1. Ba2AuSn16 (R-3m): DFT-r2SCAN calculated density 5.64 g cm⁻³, cohesive energy per atom 3.35 eV/atom, density of states at the Fermi level 0.158 per eV per atom
2. lithium metatantalate (LiTaO$_3$) (Pnna, orthorhombic): DFT-r2SCAN calculated density 7.08 g cm⁻³, energy relative to competing phases 36 meV atom⁻¹, cohesive energy per atom 6.52 eV/atom [observed: LiTaO3 (trigonal, R3c): density = 7.45 g/cm³ (single crystal, 298 K)]
3. FrPbAt$_3$ (R$\bar{3}$c, rhombohedral): r2SCAN+rVV10 calculated density 6.79 g cm⁻³, energy relative to competing phases 41 meV atom⁻¹
4. SrBi$_2$SnS$_5$ (P3m1, trigonal): DFT-r2SCAN calculated density 5.39 g cm⁻³, energy relative to competing phases 69 meV atom⁻¹, cohesive energy per atom 3.55 eV/atom
5. CrGe$_5$Te$_6$Se (R3m, rhombohedral): DFT-r2SCAN calculated density 5.86 g cm⁻³, energy relative to competing phases 42 meV atom⁻¹, cohesive energy per atom 3.15 eV/atom, density of states at the Fermi level 0.19 per eV per atom
6. Hf3Be4C5 (R-3m): DFT-r2SCAN calculated density 8.79 g cm⁻³, energy relative to competing phases 219 meV atom⁻¹, cohesive energy per atom 6.50 eV/atom, density of states at the Fermi level 0.07 per eV per atom
7. NaLiSn2Br3Cl3 (R3): r2SCAN+rVV10 calculated density 3.57 g cm⁻³, energy relative to competing phases 48 meV atom⁻¹, cohesive energy per atom 3.17 eV/atom
8. Cs3KO (P63/mmc): DFT-r2SCAN calculated density 2.70 g cm⁻³, energy relative to competing phases 137 meV atom⁻¹, cohesive energy per atom 1.72 eV/atom
9. Ba$_2$CaSb$_2$ (Pnma, orthorhombic): r2SCAN+rVV10 calculated density 4.86 g cm⁻³, energy relative to competing phases 5 meV atom⁻¹, cohesive energy per atom 3.74 eV/atom
10. chalcopyrite zinc silicon diarsenide: r2SCAN+rVV10 calculated density 4.75 g cm⁻³, energy relative to competing phases -111 meV atom⁻¹, cohesive energy per atom 3.42 eV/atom [observed: density = 4.7 g/cm³ (chalcopyrite)]
11. LiAgIn$_2$Te$_4$ (I$\bar{4}$2m, tetragonal): DFT-r2SCAN calculated density 5.30 g cm⁻³, energy relative to competing phases 8 meV atom⁻¹, cohesive energy per atom 2.86 eV/atom
12. KAg$_3$Sn$_4$Ge$_3$Si$_3$As$_{12}$ (R3, rhombohedral): r2SCAN+rVV10 calculated density 5.41 g cm⁻³, energy relative to competing phases 30 meV atom⁻¹, cohesive energy per atom 3.48 eV/atom
13. calcium metaborate (CaB$_2$O$_4$) (C2/c, monoclinic): DFT-r2SCAN calculated density 2.72 g cm⁻³, energy relative to competing phases 23 meV atom⁻¹, cohesive energy per atom 6.60 eV/atom [observed: CaB2O4 (calciborite, Pccn): density = 2.88 g/cm³ (directly measured, natural mineral)]
14. Sr$_3$Al$_2$P$_4$ (C2/c, monoclinic): r2SCAN+rVV10 calculated density 3.30 g cm⁻³, energy relative to competing phases -50 meV atom⁻¹, cohesive energy per atom 4.25 eV/atom
15. HfMo6S8 (P-1): DFT-r2SCAN calculated density 5.87 g cm⁻³, cohesive energy per atom 5.23 eV/atom
16. Ti5ZnB3N2 (Cmcm): DFT-PBEsol calculated density 5.39 g cm⁻³, energy relative to competing phases 59 meV atom⁻¹, density of states at the Fermi level 0.33 per eV per atom
17. half-Heusler MgCuSn: DFT-r2SCAN calculated density 5.83 g cm⁻³, energy relative to competing phases -34 meV atom⁻¹, cohesive energy per atom 3.13 eV/atom, density of states at the Fermi level 0.32 per eV per atom
18. BaSr2CaSnSeS4 (Pmn21): r2SCAN+rVV10 calculated density 4.07 g cm⁻³, energy relative to competing phases 72 meV atom⁻¹, cohesive energy per atom 4.70 eV/atom
19. Tl2In (P21/m): optB86b-vdW calculated density 10.06 g cm⁻³, energy relative to competing phases 5 meV atom⁻¹, density of states at the Fermi level 0.44 per eV per atom
20. TiRuAl$_2$Si$_2$ (F222, orthorhombic): DFT-r2SCAN calculated density 5.13 g cm⁻³, energy relative to competing phases 195 meV atom⁻¹, cohesive energy per atom 5.05 eV/atom, density of states at the Fermi level 0.56 per eV per atom
21. V$_7$SbO$_{20}$ (P1, triclinic): r2SCAN+rVV10 calculated density 4.61 g cm⁻³, energy relative to competing phases 23 meV atom⁻¹, cohesive energy per atom 5.73 eV/atom
22. orthorhombic ZnSnN2 (Pna21): r2SCAN+rVV10 calculated density 6.58 g cm⁻³, energy relative to competing phases -104 meV atom⁻¹, cohesive energy per atom 3.81 eV/atom
23. Ti$_{2}$MnZnO$_{6}$ (R32): r2SCAN+U calculated density 4.97 g cm⁻³
24. CaHfSi$_2$O$_7$ (C2, monoclinic): DFT-r2SCAN calculated density 4.74 g cm⁻³, energy relative to competing phases 1 meV atom⁻¹, cohesive energy per atom 6.80 eV/atom
25. Bi2SeS2 (R-3m): r2SCAN+rVV10 calculated density 6.86 g cm⁻³, energy relative to competing phases 42 meV atom⁻¹, cohesive energy per atom 3.20 eV/atom
26. Tl3TaS2 (R3m): r2SCAN+rVV10 calculated density 9.92 g cm⁻³, energy relative to competing phases 32 meV atom⁻¹, cohesive energy per atom 4.25 eV/atom, density of states at the Fermi level 0.34 per eV per atom
27. hafnium sesquioxide (Hf$_2$O$_3$) (P$\bar{4}$m2, tetragonal): DFT-r2SCAN calculated density 12.25 g cm⁻³, energy relative to competing phases 108 meV atom⁻¹, cohesive energy per atom 7.57 eV/atom, density of states at the Fermi level 0.12 per eV per atom
28. Fe$_2$RuTe$_3$Se$_3$ (Pmn2$_1$, orthorhombic): r2SCAN+rVV10 calculated density 7.97 g cm⁻³, energy relative to competing phases 71 meV atom⁻¹, cohesive energy per atom 3.85 eV/atom
29. CaFe3Ti4O12 (R3): r2SCAN+U calculated density 4.69 g cm⁻³, energy relative to competing phases 29 meV atom⁻¹
30. stishovite (silicon(IV) oxide): DFT-r2SCAN calculated density 4.27 g cm⁻³, energy relative to competing phases 143 meV atom⁻¹, cohesive energy per atom 6.33 eV/atom [observed: density = 4.29 g/cm³ (stishovite (rutile structure), 298 K), cohesive energy = 1809.7 kJ/mol (stishovite, 298 K, enthalpy of atomisation from thermochemical data)]
31. Ti$_2$TlC MAX phase: DFT-r2SCAN calculated density 8.49 g cm⁻³, energy relative to competing phases -42 meV atom⁻¹, cohesive energy per atom 5.45 eV/atom, density of states at the Fermi level 0.28 per eV per atom [observed: density = 8.63 g/cm³ (theoretical density from lattice parameters)]
32. Zr$_{12}$O$_{23}$ (P1, triclinic): DFT-r2SCAN calculated density 5.74 g cm⁻³, energy relative to competing phases 30 meV atom⁻¹, cohesive energy per atom 7.48 eV/atom